{"formula": "triclinic C₇H₈ClCuN₃O₂", "sg": "P-1", "xc": "r²SCAN+rVV10", "electron m* (∥ b) [m₀]": 19}
{"formula": "monoclinic Ba₈PdGa₂", "sg": "C2/m", "xc": "DFT-r2SCAN", "magnetization M [Bohr magnetons per atom]": 0.00}